Relaxed structures from a DFT study of these cases:
- C on O's site with added H near the interface of amorphous Al2O3 on amorphous InGa3Zn2O8
- C on O's site near the interface of amorphous Al2O3 on amorphous InGa3Zn2O8

They can include metastable forms and reference structures, such as a clean host or a free molecule. Learned potentials proposed many of the starting structures, and made any amorphous part.

A periodic cell (Al52CGa30HIn10O157Zn20, charge +1), relaxed in r2SCAN:
271
Lattice="11 0 0 0 11 0 0 0 25.3497" pbc="T T T"
Ga 8.37 3.933 0.213
O 7.856 9.385 0.229
O 0.279 9.921 0.289
In 2.515 3.921 0.418
Zn 7.538 0.332 0.722
Zn 3.587 0.715 0.697
O 5.608 7.203 0.713
Ga 9.581 9.114 0.928
Ga 5.54 5.241 0.951
Ga 3.453 7.36 0.983
O 3.683 5.486 1.149
O 8.942 5.501 1.145
O 5.774 3.205 1.204
O 1.526 7.747 1.191
In 10.986 6.215 1.257
O 9.001 2.863 1.59
O 2.977 2.329 1.694
Zn 10.945 2.895 1.695
O 3.289 10.139 1.742
O 0.362 1.011 1.757
Zn 1.443 9.719 1.905
O 8.979 10.579 2.143
O 6.256 0.378 2.203
O 9.876 7.832 2.341
O 0.768 4.497 2.356
Ga 6.039 2.13 2.633
Zn 8.306 6.468 2.745
O 6.011 5.528 2.788
O 3.943 7.852 2.76
O 7.246 8.042 3.104
Ga 10.295 0.408 3.153
Zn 8.69 3.775 3.22
Ga 5.622 7.303 3.314
Ga 2.816 2.056 3.477
Ga 3.864 9.915 3.456
In 7.285 10.051 3.489
O 0.388 9.871 3.616
O 7.323 2.523 3.888
O 4.648 2.579 3.889
Zn 4.771 4.612 3.898
O 0.951 6.756 3.89
Ga 10.719 8.113 3.978
Ga 1.263 4.854 4.102
O 2.88 0.391 4.151
O 10.056 1.878 4.29
O 8.735 5.314 4.288
Zn 2.809 7.166 4.282
O 5.416 9.831 4.444
O 1.761 2.988 4.624
O 3.113 5.248 4.685
O 8.652 10.735 4.943
O 2.946 8.94 5.017
O 5.156 7.26 5.148
Zn 1.612 10.381 5.135
Ga 8.334 1.601 5.159
Ga 5.443 2.517 5.605
O 5.911 4.305 5.619
O 10.114 8.101 5.688
Zn 10.742 2.95 5.875
O 0.548 4.765 5.867
Ga 4.586 8.883 5.967
O 6.653 1.223 6.051
In 7.839 5.051 6.193
Zn 4.841 5.895 6.405
O 8.774 2.94 6.456
In 2.46 3.926 6.56
Zn 10.815 6.413 6.65
In 9.173 9.663 6.713
O 4.046 2.467 6.83
O 0.755 10.371 6.806
O 4.493 10.503 7.019
O 7.137 9.289 7.278
Ga 6.277 10.898 7.271
O 0.991 2.539 7.499
O 9.212 5.833 7.468
O 6.357 6.061 7.633
O 1.381 7.127 7.599
Zn 1.653 0.731 7.786
O 3.699 5.12 7.767
O 4.264 8.107 7.765
Ga 0.958 8.841 7.892
O 9.047 0.377 8.025
In 8.1 2.267 8.421
O 10.184 8.988 8.525
O 6.157 1.207 8.646
Ga 4.478 2.025 8.569
Zn 2.988 6.758 8.732
Ga 3.931 9.807 8.71
In 6.236 7.867 8.758
O 3.192 0.822 9.044
Ga 5.471 4.876 8.956
O 7.147 4.026 9.054
O 2.139 9.515 9.118
Zn 8.835 5.18 9.221
Ga 0.429 2.799 9.291
O 9.691 3.282 9.475
Ga 9.704 10.967 9.744
O 0.376 0.925 9.835
O 4.519 3.358 9.813
O 5.489 9.696 9.752
O 1.71 3.966 9.909
O 4.887 6.393 9.895
O 7.853 7.318 9.942
Ga 9.569 7.942 9.913
O 10.219 6.289 10.264
Zn 6.434 0.307 10.447
Zn 2.053 0.055 10.47
O 8.287 1.048 10.468
O 2.348 7.035 10.778
O 9.807 9.511 10.993
Ga 3.107 3.396 11.051
In 0.846 5.486 11.188
In 9.119 2.682 11.591
O 3.114 9.933 11.577
Zn 7.702 6.322 11.654
Ga 4.253 6.559 11.661
O 5.432 0.996 11.967
O 10.896 3.652 11.967
O 8.11 4.505 12.074
O 3.541 4.881 12.066
Ga 2.172 8.448 12.082
O 5.964 6.968 12.32
C 2.423 2.16 12.514
Zn 4.659 10.285 12.574
Ga 0.904 0.951 12.687
O 10.122 1.075 12.734
Ga 9.818 9.054 12.805
O 8.415 7.84 12.934
O 0.495 8.115 12.87
H 3.234 1.609 12.996
O 3.522 7.646 13.096
Ga 6.155 1.927 13.334
O 0.869 5.542 13.282
O 7.992 2.149 13.584
Ga 6.684 8.12 13.554
O 1.383 10.488 13.572
O 1.565 2.661 13.685
O 5.982 3.711 13.66
Al 0.181 3.984 13.71
Zn 4.166 4.263 13.72
O 6.215 9.944 13.722
Al 7.825 4.122 13.777
Al 0.701 6.96 14.235
O 9.61 9.995 14.367
Ga 9.356 0.937 14.498
O 9.544 4.056 14.494
O 7.47 5.615 14.764
Al 3.723 7.52 14.923
O 5.467 1.36 15.031
O 4.192 5.715 15.065
O 5.787 7.595 15.132
O 10.301 7.23 15.229
O 3.383 9.321 15.16
Al 1.921 10.35 15.19
O 2.058 6.814 15.3
Al 6.363 10.838 15.284
O 3.306 3.398 15.43
O 0.874 4.167 15.582
O 10.588 1.907 15.652
Al 1.57 2.456 15.691
Al 5.876 5.772 15.66
Al 8.764 6.455 15.71
O 7.986 0.342 15.821
Al 2.523 5.099 15.784
Al 9.938 8.952 15.806
O 2.317 0.894 15.925
Al 4.8 2.682 16.123
O 8.298 8.2 16.092
O 0.59 9.598 16.129
Al 9.852 3.531 16.272
O 5.851 4.094 16.478
O 5.745 9.785 16.525
Al 6.635 8.21 16.758
Al 4.078 9.354 16.819
O 8.172 2.816 16.873
O 9.043 5.137 16.879
O 4.059 7.62 16.996
O 6.748 6.358 17.18
Al 7.393 4.355 17.347
Al 8.013 1.158 17.424
O 2.584 5.242 17.536
O 4.37 1.899 17.609
O 2.866 10.187 17.647
O 1.622 2.545 17.677
Al 2.73 1.006 17.891
Al 1.117 9.58 17.857
O 10.42 3.449 18.108
Al 2.894 6.91 18.119
O 6.604 0.594 18.319
O 1.465 7.906 18.25
O 10.296 9.09 18.3
O 9.441 0.798 18.412
Al 1.286 4.289 18.383
Al 10.997 1.795 18.518
O 6.935 8.524 18.48
O 0.958 0.23 18.587
O 0.212 5.689 18.621
Al 7.335 6.809 18.93
Al 9.551 5.018 18.954
Al 10.818 7.412 19.001
O 7.609 4.713 19.064
O 9.074 6.81 19.071
Al 5.199 1.536 19.187
Al 6.446 10.034 19.424
Al 9.537 10.277 19.387
O 3.454 0.935 19.643
O 4.758 9.34 19.573
O 3.556 6.742 19.727
O 6.031 2.876 20.123
O 2.01 4.212 20.067
O 6.047 6.407 20.074
O 0.554 1.938 20.225
O 8.038 10.136 20.24
Al 1.066 0.183 20.487
Al 6.221 4.666 20.521
O 5.749 0.431 20.606
Al 4.973 7.814 20.575
O 2.156 9.748 20.582
O 9.873 4.665 20.683
O 0.243 7.484 20.718
Al 3.852 10.463 20.658
Al 3.039 5.484 20.825
O 10.503 10.404 20.818
Al 1.406 3.023 21.264
O 4.466 4.592 21.391
Al 6.639 1.771 21.482
Al 1.791 8.156 21.538
O 6.33 8.624 21.494
Al 0.13 5.808 21.563
O 3.674 8.195 21.84
O 1.897 6.249 21.918
Al 7.689 9.581 21.891
O 8.32 2.335 21.958
O 7.262 4.87 22.023
Al 8.929 4.177 22.132
O 1.099 0.448 22.279
O 2.788 2.446 22.258
O 0.533 4 22.405
O 3.988 10.916 22.48
Al 10.705 10.213 22.613
Al 4.223 3.392 22.669
O 9.176 9.068 22.725
O 7.17 0.119 22.83
O 5.701 2.439 22.845
O 9.867 6.023 22.793
O 0.902 8.859 23.042
Al 2.577 0.828 23.058
Al 6.65 5.775 23.431
O 5.078 6.402 23.405
Al 8.525 1.386 23.471
Al 4.283 7.92 23.451
Al 5.447 10.82 23.527
Al 9.33 7.48 23.552
O 10.025 0.498 23.889
O 9.32 3.734 23.924
O 7.649 7.128 24.022
Al 0.084 3.991 24.073
O 5.475 9.143 24.099
O 4.11 3.502 24.428
O 2.965 8.04 24.621
O 2.156 0.567 24.712
Al 5.758 2.599 24.776
O 6.699 4.595 24.821
Al 1.133 8.417 24.787
O 5.159 0.869 24.912
O 7.57 1.919 24.875
O 0.958 5.191 25.01
O 10.34 7.727 24.997
O 0.575 2.624 25.085
Al 6.652 8.208 25.056
Al 0.447 0.779 25.241

A periodic cell (Al52CGa30HIn10O157Zn20, charge +1), relaxed in r2SCAN:
271
Lattice="11 0 0 0 11 0 0 0 25.3497" pbc="T T T"
Ga 8.348 3.906 0.231
O 7.825 9.376 0.221
O 0.247 9.91 0.281
In 2.503 3.917 0.413
Zn 7.476 0.323 0.725
Zn 3.579 0.693 0.686
O 5.614 7.19 0.776
Ga 9.541 9.107 0.921
Ga 5.52 5.24 0.988
Ga 3.392 7.346 1.027
O 5.748 3.196 1.241
O 3.658 5.48 1.168
O 8.879 5.477 1.178
In 10.916 6.199 1.223
O 1.472 7.729 1.203
O 8.978 2.836 1.614
O 0.322 1.006 1.748
O 2.959 2.319 1.691
Zn 10.922 2.899 1.679
O 3.238 10.154 1.778
Zn 1.397 9.706 1.9
O 8.905 10.562 2.144
O 6.182 0.362 2.203
O 9.8 7.8 2.317
O 0.718 4.513 2.351
Ga 5.961 2.106 2.671
Zn 8.236 6.427 2.79
O 3.872 7.863 2.807
O 5.938 5.515 2.855
Ga 10.219 0.416 3.117
O 7.182 8.01 3.209
Zn 8.641 3.691 3.264
Ga 5.542 7.288 3.372
Ga 2.74 2.044 3.464
Ga 3.779 9.917 3.505
In 7.182 10.033 3.493
O 0.292 9.85 3.572
O 4.57 2.532 3.948
O 7.232 2.473 3.946
Zn 4.712 4.56 3.939
O 0.905 6.779 3.953
Ga 10.63 8.101 3.951
Ga 1.215 4.872 4.092
O 2.768 0.393 4.17
O 9.943 1.844 4.293
O 8.643 5.239 4.326
Zn 2.759 7.195 4.387
O 5.318 9.901 4.515
O 1.683 2.987 4.599
O 3.053 5.24 4.69
O 8.501 10.717 4.964
O 2.857 8.988 5.113
Zn 1.472 10.399 5.102
Ga 8.219 1.556 5.229
O 5.016 7.317 5.202
O 9.898 8.007 5.61
Ga 5.314 2.451 5.697
O 5.792 4.248 5.704
Zn 10.651 2.94 5.81
O 0.462 4.734 5.847
Ga 4.518 8.968 6.062
O 6.57 1.242 6.242
In 7.748 4.977 6.231
Zn 4.721 5.903 6.398
O 8.725 2.883 6.51
In 2.366 3.883 6.548
Zn 10.672 6.375 6.546
O 0.287 10.313 6.572
In 8.978 9.57 6.663
O 3.894 2.381 6.913
O 6.919 9.213 7.194
O 4.399 10.534 7.232
O 0.891 2.47 7.453
O 9.127 5.808 7.485
O 1.238 7.156 7.472
Ga 6.211 10.888 7.489
O 6.262 6.093 7.614
Zn 1.149 0.606 7.731
O 3.544 5.153 7.716
Ga 0.767 8.846 7.675
O 4.099 8.067 7.873
O 8.659 0.236 8.091
In 7.974 2.228 8.479
O 10.059 8.952 8.481
O 1.967 9.964 8.591
Ga 4.338 2.014 8.661
Zn 2.752 6.668 8.68
O 6.004 1.216 8.842
In 6.165 7.866 8.78
Ga 5.489 4.937 8.924
Ga 3.809 9.66 8.86
O 7.141 4.053 8.971
Ga 0.37 2.802 9.236
Zn 8.817 5.081 9.212
O 9.627 3.212 9.528
O 0.135 0.874 9.642
O 2.907 1.28 9.668
O 4.531 3.525 9.673
O 1.547 4.149 9.711
O 5.458 9.691 9.732
Ga 9.494 10.908 9.755
Ga 9.472 7.963 9.909
O 4.9 6.388 9.977
O 7.73 7.532 10.054
O 9.913 6.258 10.406
Zn 1.59 10.833 10.414
O 1.935 6.953 10.522
Zn 6.334 0.207 10.617
O 8.187 0.992 10.59
Ga 3.054 3.671 10.785
O 9.913 9.501 10.987
C 2.705 1.781 11.095
O 2.955 9.67 11.063
In 0.607 5.427 11.176
H 3.588 1.441 11.635
In 9.214 2.543 11.683
Zn 7.989 6.303 11.707
Ga 4.615 6.434 11.794
Ga 2.194 8.185 11.857
O 0.035 3.528 11.988
O 8.243 4.415 12.095
O 3.576 4.87 12.077
O 5.34 0.788 12.166
O 6.239 6.848 12.471
Ga 1.226 1.42 12.578
Zn 3.905 10.563 12.636
O 10.409 0.993 12.758
Ga 9.938 9.129 12.841
O 3.64 7.625 12.908
O 8.634 7.819 12.975
O 0.694 8.311 12.992
O 0.652 5.631 13.261
Ga 6.242 1.762 13.411
O 2.126 10.921 13.383
O 8.098 2.025 13.587
O 6.051 3.583 13.604
Ga 6.891 8.195 13.586
Zn 4.202 4.108 13.71
Al 0.246 3.991 13.797
Al 7.881 4.056 13.785
O 6.619 9.981 13.797
O 1.474 2.666 13.883
Al 0.744 7.033 14.27
O 9.786 10.008 14.441
Ga 9.539 0.914 14.542
O 9.593 3.955 14.531
O 7.564 5.572 14.761
Al 3.842 7.504 14.802
O 4.288 5.694 14.949
O 3.512 9.324 15.039
O 5.607 1.316 15.135
O 5.846 7.595 15.093
Al 2.099 10.448 15.078
O 2.189 6.803 15.182
Al 6.572 10.804 15.335
O 3.392 3.402 15.439
O 10.416 7.263 15.363
Al 5.949 5.772 15.6
Al 1.591 2.478 15.703
O 0.941 4.259 15.67
Al 8.845 6.47 15.706
O 10.645 1.887 15.82
Al 2.621 5.112 15.776
O 8.163 0.334 15.912
O 2.399 0.926 15.971
O 8.335 8.195 16.046
Al 10.034 8.986 15.967
O 0.79 9.631 15.991
Al 4.883 2.673 16.135
Al 9.881 3.523 16.325
O 5.909 4.107 16.439
O 5.838 9.775 16.534
Al 6.687 8.187 16.739
Al 4.169 9.352 16.721
O 8.2 2.846 16.923
O 9.094 5.151 16.891
O 4.114 7.63 16.955
O 6.786 6.35 17.16
Al 7.421 4.4 17.342
Al 8.088 1.19 17.464
O 2.672 5.282 17.529
O 4.435 1.946 17.637
O 3.012 10.195 17.616
O 1.686 2.567 17.692
Al 1.267 9.623 17.729
Al 2.813 1.027 17.873
O 10.299 9.124 18.039
O 10.471 3.464 18.132
Al 2.963 6.949 18.106
O 1.514 7.952 18.194
O 6.658 0.611 18.322
Al 1.342 4.312 18.335
O 1.037 0.212 18.536
O 9.499 0.816 18.459
Al 0.067 1.795 18.48
O 6.98 8.515 18.464
O 0.268 5.714 18.573
Al 9.603 5.043 18.919
Al 7.378 6.806 18.927
Al 10.881 7.426 18.917
O 9.131 6.852 19.028
O 7.639 4.767 19.062
Al 5.254 1.558 19.196
Al 9.573 10.242 19.316
Al 6.495 10.049 19.37
O 3.513 0.942 19.638
O 4.837 9.344 19.628
O 3.571 6.774 19.735
O 6.069 2.908 20.13
O 2.017 4.225 20.052
O 6.075 6.428 20.077
O 0.605 1.901 20.199
O 8.08 10.088 20.213
Al 1.113 0.152 20.446
Al 6.246 4.692 20.528
O 5.811 0.454 20.613
O 0.293 7.51 20.643
Al 5.016 7.824 20.621
O 2.231 9.747 20.578
O 9.89 4.699 20.653
O 10.569 10.313 20.735
Al 3.912 10.488 20.658
Al 3.047 5.495 20.81
Al 1.404 3.026 21.237
O 4.474 4.61 21.399
Al 6.66 1.809 21.493
Al 0.131 5.843 21.512
Al 1.829 8.157 21.518
O 6.357 8.582 21.593
O 1.888 6.242 21.903
O 3.692 8.161 21.873
Al 7.705 9.581 21.88
O 8.341 2.346 21.981
O 7.279 4.88 22.035
Al 8.969 4.213 22.135
O 1.105 0.415 22.247
O 2.78 2.447 22.25
O 0.492 3.968 22.386
O 4.011 10.927 22.48
Al 10.725 10.187 22.565
Al 4.216 3.395 22.667
O 9.867 6.048 22.743
O 9.194 9.068 22.705
O 7.186 0.105 22.849
O 5.705 2.458 22.852
Al 2.572 0.819 23.039
O 0.912 8.836 23.027
Al 8.521 1.361 23.474
Al 6.649 5.753 23.456
O 5.078 6.386 23.48
Al 9.313 7.48 23.534
Al 4.271 7.899 23.492
Al 5.457 10.801 23.539
O 10.035 0.49 23.862
O 9.315 3.791 23.949
O 7.651 7.104 24.046
Al 0.082 3.977 24.064
O 5.441 9.134 24.147
O 4.092 3.489 24.43
O 2.145 0.554 24.697
O 2.943 8.023 24.655
Al 5.752 2.611 24.785
O 6.669 4.563 24.843
Al 1.109 8.4 24.781
O 5.169 0.867 24.919
O 7.574 1.92 24.882
O 0.946 5.183 25.002
O 10.32 7.713 24.982
O 0.564 2.613 25.083
Al 6.63 8.179 25.069
Al 0.43 0.765 25.223

A periodic cell (Al52CGa30HIn10O157Zn20, charge +3), relaxed in r2SCAN:
271
Lattice="11 0 0 0 11 0 0 0 25.3497" pbc="T T T"
Ga 8.316 3.899 0.249
O 7.801 9.378 0.211
O 0.266 9.913 0.262
In 2.514 3.904 0.397
Zn 7.336 0.299 0.628
Zn 3.6 0.697 0.696
O 5.582 7.169 0.66
Ga 9.544 9.133 0.883
Ga 5.522 5.23 1
Ga 3.447 7.336 0.991
O 3.662 5.464 1.143
O 8.898 5.489 1.103
O 5.788 3.217 1.214
In 10.945 6.217 1.208
O 1.512 7.734 1.174
O 9.019 2.85 1.604
Zn 10.961 2.906 1.649
O 0.357 1.019 1.732
O 2.983 2.312 1.688
O 3.273 10.145 1.783
Zn 1.433 9.685 1.864
O 8.94 10.56 2.122
O 6.222 0.413 2.256
O 0.734 4.519 2.328
O 9.818 7.817 2.275
Ga 6.011 2.174 2.676
Zn 8.241 6.423 2.711
O 3.919 7.805 2.795
O 5.953 5.53 2.853
Ga 10.239 0.439 3.084
O 7.217 7.995 3.155
Zn 8.744 3.712 3.257
Ga 5.583 7.299 3.45
In 7.269 10.023 3.448
Ga 2.795 2.057 3.467
O 0.333 9.876 3.547
Ga 3.859 9.909 3.486
O 4.602 2.639 3.922
O 0.864 6.763 3.919
Ga 10.633 8.129 3.904
O 7.265 2.596 3.956
Zn 4.733 4.678 4.04
Ga 1.174 4.846 4.082
O 2.941 0.422 4.232
O 9.964 1.876 4.264
O 8.702 5.29 4.281
Zn 2.722 7.164 4.314
O 5.417 9.706 4.447
O 1.693 2.971 4.592
O 3.015 5.246 4.771
O 2.936 8.934 5.022
Zn 1.545 10.337 4.999
O 8.553 10.748 4.956
Ga 8.241 1.59 5.183
O 5.105 7.138 5.281
O 9.983 8.162 5.599
Ga 5.326 2.499 5.651
Zn 10.756 2.831 5.84
O 5.788 4.286 5.82
O 0.409 4.725 5.82
Ga 4.575 8.827 5.987
O 6.539 1.207 6.07
In 7.832 4.962 6.162
O 8.739 2.881 6.515
In 2.335 4.023 6.546
Zn 10.711 6.459 6.468
Zn 4.763 5.89 6.728
In 9.019 9.633 6.687
O 0.933 10.628 6.751
O 3.876 2.383 6.875
O 4.399 10.477 7.025
Zn 2.36 0.885 7.182
O 1.266 7.345 7.216
O 7.013 9.266 7.22
Ga 6.194 10.902 7.325
O 1.083 2.464 7.42
O 9.197 5.817 7.433
Ga 0.887 9.045 7.673
O 6.418 5.978 7.771
O 4.323 8.028 7.805
O 3.295 5.264 7.96
O 9.026 0.297 8.051
In 8.188 2.166 8.505
O 10.168 8.996 8.468
Ga 4.507 2.012 8.646
Zn 2.631 7.103 8.56
O 6.173 1.2 8.711
In 6.293 7.891 8.776
Ga 3.938 9.786 8.761
O 3.232 0.767 9.049
O 2.161 9.303 8.993
Zn 9.244 4.997 9.136
Ga 0.618 2.581 9.208
Ga 6.071 4.88 9.224
O 7.571 3.955 9.374
O 4.77 3.539 9.549
O 9.914 3.116 9.56
O 5.539 9.686 9.681
Ga 9.702 10.882 9.765
O 1.69 3.982 9.866
Ga 3.41 4.749 9.932
Ga 9.602 7.928 9.879
O 0.358 0.836 9.989
O 7.863 7.401 10.005
O 4.941 6.139 10.062
O 10.181 6.25 10.346
Zn 1.95 10.838 10.291
O 8.26 0.955 10.511
O 2.186 6.873 10.545
Zn 6.32 0.227 10.63
O 9.907 9.447 11.001
In 0.819 5.401 11.231
O 3.068 9.81 11.402
In 9.159 2.515 11.658
Zn 8.06 6.307 11.726
H 2.166 3.021 11.895
O 3.555 4.835 11.901
Ga 4.628 6.399 11.919
Ga 2.284 8.238 11.876
O 5.259 0.823 12.138
O 0.135 3.435 12.116
O 8.415 4.444 12.155
C 1.298 2.652 12.43
O 6.283 6.865 12.43
Ga 0.873 0.797 12.668
O 10.075 0.847 12.814
O 0.691 8.293 12.926
Ga 9.92 9.101 12.866
O 3.63 7.543 12.966
O 8.617 7.806 13.005
Zn 4.064 10.394 13.043
O 0.64 5.667 13.28
Ga 6.146 1.817 13.37
O 5.994 3.654 13.516
O 8.007 2.109 13.613
Zn 4.128 4.142 13.606
Ga 6.87 8.183 13.607
O 1.967 10.826 13.609
O 1.435 2.886 13.817
Al 7.828 4.056 13.787
O 6.475 9.956 13.804
Al 0.154 4.174 14.033
Al 0.792 7.106 14.269
O 9.737 9.944 14.503
Ga 9.358 0.848 14.617
O 9.518 4.033 14.632
O 7.52 5.566 14.76
O 3.646 9.408 14.8
O 4.265 5.716 14.943
Al 3.879 7.62 14.922
O 5.494 1.325 15.087
O 5.86 7.576 15.127
O 2.196 6.862 15.239
O 10.423 7.196 15.339
Al 2.241 10.375 15.31
O 3.341 3.421 15.389
Al 6.374 10.774 15.357
Al 5.918 5.751 15.601
Al 1.55 2.514 15.729
O 0.94 4.294 15.704
Al 8.855 6.395 15.685
O 10.578 1.914 15.756
Al 2.647 5.148 15.758
O 8.001 0.322 15.9
O 2.372 1.003 15.969
Al 10.045 8.905 15.982
O 0.794 9.537 16.014
Al 4.806 2.667 16.116
O 8.359 8.112 16.091
Al 9.732 3.454 16.395
O 5.859 4.079 16.412
O 5.786 9.716 16.612
Al 6.714 8.154 16.741
O 9.011 5.113 16.937
O 8.1 2.798 16.972
O 4.049 7.666 17.008
O 6.709 6.306 17.2
Al 7.33 4.376 17.375
O 2.93 10.19 17.388
Al 7.993 1.129 17.494
O 2.657 5.242 17.52
O 4.407 1.938 17.637
Al 4.371 9.293 17.563
O 1.629 2.575 17.691
Al 1.208 9.578 17.745
Al 2.767 1.04 17.839
O 10.407 3.433 18.139
Al 2.888 6.89 18.095
O 10.282 9.084 18.06
Al 1.298 4.309 18.316
O 1.496 7.94 18.278
O 6.604 0.53 18.376
O 9.483 0.785 18.393
O 1.019 0.194 18.515
Al 0.03 1.778 18.486
O 0.224 5.705 18.523
O 6.938 8.465 18.498
Al 9.565 5.022 18.911
Al 7.338 6.752 18.95
Al 10.832 7.399 18.953
O 7.585 4.719 19.095
O 9.086 6.817 19.065
Al 5.227 1.502 19.198
Al 9.59 10.25 19.306
O 4.689 9.317 19.361
Al 6.505 9.942 19.537
O 3.448 0.883 19.593
O 3.564 6.734 19.708
O 1.978 4.231 20.034
O 6.052 6.374 20.119
O 0.583 1.888 20.191
O 6.074 2.791 20.174
O 8.128 10.198 20.23
Al 1.123 0.147 20.431
Al 6.228 4.602 20.533
Al 4.959 7.754 20.526
O 2.219 9.727 20.549
O 5.67 0.339 20.602
O 9.902 4.686 20.64
O 0.255 7.458 20.677
O 10.595 10.285 20.718
Al 3.894 10.474 20.676
Al 3.046 5.458 20.803
Al 1.402 3.011 21.214
O 6.326 8.786 21.193
O 4.459 4.537 21.357
Al 0.152 5.795 21.541
Al 1.802 8.153 21.498
Al 6.676 1.655 21.552
O 3.723 8.23 21.791
O 8.355 2.344 21.939
O 1.923 6.258 21.901
Al 7.702 9.638 21.87
O 7.274 4.847 22.023
Al 8.946 4.193 22.069
O 1.094 0.413 22.234
O 2.77 2.426 22.223
O 0.534 3.986 22.37
O 3.965 10.919 22.498
Al 4.219 3.344 22.646
Al 10.713 10.202 22.555
O 7.081 0.113 22.749
O 9.171 9.067 22.694
O 9.869 5.96 22.796
O 5.696 2.402 22.857
Al 2.547 0.821 23.041
O 0.903 8.839 23.005
O 5.08 6.401 23.3
Al 6.636 5.746 23.418
Al 4.259 7.898 23.428
Al 9.326 7.459 23.51
Al 5.438 10.813 23.512
Al 8.765 1.728 23.565
O 10.075 0.552 23.878
O 9.338 3.591 23.906
Al 0.105 3.992 24.043
O 7.637 7.122 23.959
O 5.488 9.108 24.011
O 4.096 3.454 24.412
O 2.96 8.025 24.612
O 2.171 0.552 24.704
Al 5.76 2.601 24.766
O 6.678 4.585 24.811
Al 1.124 8.403 24.757
O 7.577 1.959 24.879
O 5.235 0.819 24.961
O 0.949 5.197 24.985
O 10.325 7.725 24.956
Al 6.633 8.177 25.014
O 0.616 2.629 25.06
Al 0.462 0.768 25.224
